First-principles data

Compound  Space group  Case  Functional  Remark  Result
the reaction Ti(Cp)* → Ti* + (Cp)* on Si/Ti-terminated C54-TiSi2(131) (axes a < b < c)  -  -  rev-vdW-DF2  this method puts whole depositions too far uphill  energy of reaction with all species adsorbed separately 0.65 eV
gas-phase reaction W(O)Et4 → W(O)HEt3 + C2H4  -  -  ωB97M-V//PBE0-D3(BJ)  not checked against measurements  reaction enthalpy at 298 K 76.9 kJ/mol; reaction free energy at 298 K and 1 bar 28 kJ/mol; reaction free energy at 500 K and 1 bar -5 kJ/mol; reaction free energy at 700 K and 1 bar -36 kJ/mol
amorphous SiO2 with a surface OH concentration of 4.1 × 10¹⁴ cm⁻²  -  etch step (*O)3Si(OH) + HF(g) + MeOH(g) → (*O)3SiF + CH3OH(g) + H2O(g) (HF replacing OH, with MeOH as the proton's relay), initial first coordination shell of one Si: four O neighbors at 1.59, 1.61, 1.64, 1.65 Å, in-plane cell area 1.45 nm²  rev-vdW-DF2//r2SCAN+rVV10  not checked against measurements; a better way to the gas may need less; one patch of a glass that a learned potential made; one site of one small amorphous model; the surface is metastable, as it has a lower form  energy required to desorb both product molecules into the gas phase 0.78 eV
InP  F-43m  interstitial Cu at the coherent twin boundary on (111), a rotation twin, charge +1, relative to its lowest site in the bulk on the polar fault's lower-energy side  PBEsol on rescaled r2SCAN geometries (VASP)  not checked against measurements; uncertain by about 0.005 eV from the potential step across the fault  site energy at 1.3 Å from the fault center toward the cation face, next to 3 P 0.001 eV
(CH3)3CN adsorbate layer on the N termination of ε-TaN(10-11)  -  1.96 nm² surface supercell  rev-vdW-DF2  not checked against measurements  ΔE_f per adsorbate at θ = 0.5 nm⁻² (ref. CH4(g), NH3(g), H2(g)) 0.56 eV; ΔE_f per adsorbate at θ = 1.0 nm⁻² (ref. CH4(g), NH3(g), H2(g)) 0.53 eV; ΔE_f per adsorbate at θ = 1.5 nm⁻² (ref. CH4(g), NH3(g), H2(g)) 0.53 eV; ΔE_f per adsorbate at θ = 2.0 nm⁻² (ref. CH4(g), NH3(g), H2(g)) 0.54 eV; ΔE_f per adsorbate at θ = 2.6 nm⁻² (ref. CH4(g), NH3(g), H2(g)) 0.62 eV; ΔE_f per adsorbate at θ = 3.1 nm⁻² (ref. CH4(g), NH3(g), H2(g)) 0.73 eV
one Cu atom on a suspended graphene membrane with two adjacent carbon atoms missing  -  -  RPBE on r2SCAN+rVV10 geometries  the same calculation in r2SCAN+rVV10 missed its lab check  binding strength at the deepest site, measured from the isolated atom (positive if bound) 3.81 eV; energy relative to an adatom on the pristine sheet at its deepest site -3.91 eV
initially bare TiN(100), after replacing 1.4 N per nm² by 2 O each  -  removal of one surface atom as TiO2(g), 0.71 nm² cell  rev-vdW-DF2//r2SCAN+rVV10  not checked against measurements; a rebuilt layer, which a real surface needn't reach; an upper bound  minimum removal energy over the sites sampled, any ligands coming from the surface 8.28 eV
isolated neutral Zr–Sb diatomic system  -  most stable electronic state found, E = 0 for the dissociated atoms  scalar-relativistic ωB97M-V  not checked against measurements  pair interaction energy at an interatomic distance of 1.4 Å 50.87 eV; pair interaction energy at an interatomic distance of 1.5 Å 34.37 eV; pair interaction energy at an interatomic distance of 1.6 Å 23.30 eV; pair interaction energy at an interatomic distance of 1.8 Å 9.304 eV; pair interaction energy at an interatomic distance of 2 Å 2.247 eV; pair interaction energy at an interatomic distance of 2.2 Å -0.927 eV
4H-silicon carbide  P63mc  vacant carbon site paired with gallium at the silicon position, hexagonal Si site plus cubic (k) C site, M(q = +1) = 0 μ_B, M(q = 0) = 1 μ_B  r2SCAN  such energies were too low in their lab check  E_em^vert (e⁻ capture, initial q = +1) 0.52 eV; vertical defect-to-conduction-band transition energy, initial charge 0 1.43 eV; vertical emission energy for radiative hole capture at charge state 0 1.18 eV; vertical valence-band-to-defect transition energy, initial charge +1 2.08 eV
amorphous InGaZnO4 (cooled at 270 K/ps)  -  Ga atom (bonded to 4 O at 1.82 to 1.91 Å), defect-free, quenched sample 8  r2SCAN with semicore states  such values missed their lab check; a learned potential made the glass  C_Q(⁷¹Ga) -22.1 MHz
diamond cubic Si  Fd-3m  interstitial Zn, net spin 0 μB at charge +2 and 1 μB at charge +1  DD-r2SCAN + one-dimensional multiphonon theory with HSE06 coupling  other routes probably dominate; such values missed their lab check badly, and real capture can be far faster  hole capture cross section by direct multiphonon emission at 300 K for the defect in charge state +1 1.6e-24 cm²
isolated neutral P–Ga diatomic system  -  lowest electronic state found, positive when Ga carries the partial positive charge  scalar-relativistic r2SCAN  -  permanent dipole moment (PDM) at R = 1.1 Å 0.80 D; permanent dipole moment (PDM) at R = 1.2 Å 1.11 D; permanent dipole moment (PDM) at R = 1.3 Å 1.44 D; permanent dipole moment (PDM) at R = 1.4 Å 1.77 D; permanent dipole moment (PDM) at R = 1.5 Å 2.06 D; permanent dipole moment (PDM) at R = 1.6 Å 2.32 D